At the DFT-LDA level, the (101) face of CuNb₅ [#123] (12.4 Å thick layer) shows an electron work function of 3.36 eV.